Formula & Symmetry & Case & Theory & Remark & Result \\
\hline
beta-trisilicon tetranitride & P6_3/m & Au_Si center, charge +1, spin 1, about C1 symmetry, nucleus: N with 2 Si at 1.76 to 1.77 Å and 1 Au at 1.94 Å, with the most spin & PBEsol on HSE06 geometries & the sign means little, as η is near 1 & ¹⁴N nuclear quadrupole coupling constant -1.42 MHz \\
aqueous conversion of [La(C6H5O7)(H2O)6] (tricapped trigonal prismatic, singlet, ligand bound by 3 carboxyl O, protonated at alcohol O) to [La(C6H5O7)(H2O)5] (dodecahedral, singlet, ligand bound by 1 alcohol OH and 2 carboxyl O, protonated at coordinated alcohol O) & - & balanced by liquid water; ligand, in any protonation state: citrate & r2SCAN-D4/SMD//B3LYP-D4 with no outer waters & not checked against measurements & standard Gibbs energy change at 25 °C -9.4 kJ mol⁻¹ \\
α-cristobalite SiO2 (101) with silanol number αOH = 4.9 nm⁻² (single silanols) & - & Si atom (in C2H6Si; bonded to 2 C, and to O of the surface) of the adsorbed product of the step O-SiMe2(NMe2)* + H → O-SiMe2* + HNMe2 (earlier: SiMe2(NMe2)2 binds at O-H and loses NMe2 as HNMe2), surface coverage 0.61 nm⁻² & r2SCAN+rVV10 & the product may have lower forms & smallest bonded Si–C distance 1.85 angstrom; d_max(Si–C) 1.86 angstrom; Si–O bond length to the surface 1.64 angstrom; Δz above the uppermost heavy atom of the adsorbate-free surface 1.4 angstrom \\
free-standing rutile (P42/mnm) TiO2(001) slab with 10 cation layers & - & ε∥ = +2% (biaxial), no surface passivation & r2SCAN+rVV10 & not checked against measurements & average bond distance in metal layer 1 counting from the face with the higher vacuum energy 1.825 angstrom; average bond distance in metal layer 2 counting from the face with the higher vacuum energy 1.938 angstrom; average bond distance in metal layer 3 counting from the face with the higher vacuum energy 1.927 angstrom; average bond distance in metal layer 4 counting from the face with the higher vacuum energy 1.942 angstrom; average bond distance in metal layer 5 counting from the face with the higher vacuum energy 1.942 angstrom; average bond distance in metal layer 6 counting from the face with the higher vacuum energy 1.942 angstrom \\
freestanding ZrO2 membrane with (111) faces and 5 cation layers, derived from the monoclinic P21/c polymorph & - & 49 Å² surface cell, 3 H2O added to each of the top and bottom faces & r2SCAN on r2SCAN+rVV10 geometries & not checked against measurements & excess energy over the bulk monoclinic (P21/c) polymorph and free H2O molecules at 0 K 10.0 meV per cation \\
bare TiN(100) & - & surface Ti atom (bonded to 5 N, and to Cl of the adsorbate; level with the adsorbate-free surface's top heavy atom; one of 4 alike) beside intact adsorbed ZrCl4, coverage 0.86 per nm² & r2SCAN on r2SCAN+rVV10 geometries & - & ground-state partial charge on Ti from Bader analysis 1.80 e; final-state partial charge on Ti from Bader analysis, including the charge of the core hole 1.43 e \\
amorphous HfO2 film on amorphous InGaZn4O7 & - & O atom (bonded to 3 Hf at 2.04 to 2.21 Å; 1.8 Å into the amorphous HfO2 from the interface) in a stack & hybrid DFT (HSE06) & one small model of the interface & ground-state IAO charge of O -0.80 e \\
(40-41) twin boundary in MoP with the WC structure & - & - & RPBE & not checked against measurements; the cut leaves faces that lie above the crystal's plain ones & work of separation, W_sep 2.80 J/m^2 \\